Computed values

[r²SCAN ΔSCF on r²SCAN+rVV10 geometries] clean Ir(111) surface, surface Ir atom (bonded to 9 Ir, and to Cl of the adsorbate; 0.1 Å above the adsorbate-free surface's top heavy atom; one of 2 alike) beside intact adsorbed ZrCl4, coverage 0.98 per nm² (remark: its lab check passed, but had no case like this): Ir 4f7/2 BE (vs. EF, one-point calibration to experiment) = 60.57 eV, Ir 4f7/2 BE shift from the substrate signal = -0.24 eV, initial-state contribution to the Ir 4f7/2 core-level shift relative to the substrate peak = -0.27 eV, relaxation contribution to the Ir 4f7/2 chemical shift with respect to the substrate peak = 0.03 eV